Computed values

a Si vacancy near the HfSiO₄/Si(001) interface (in Si, 1.8 Å from interface 1 (upper Si(001) face in contact with HfSiO₄), site coordinated by 4 Si) was studied in HSE (remark: one site in one model; a nearby site is lower; a lower state of another sort isn't counted; the defect moves or rebonds away from this site; this method missed its lab check), where its transition level above valence band of Si (+2/+1) equals 0.01 eV, its transition level below conduction band of Si (+2/+1) equals 1.12 eV, its transition level above valence band of amorphous HfSiO4 (+2/+1) equals 2.78 eV and its transition level below conduction band of amorphous HfSiO4 (+2/+1) equals 3.12 eV.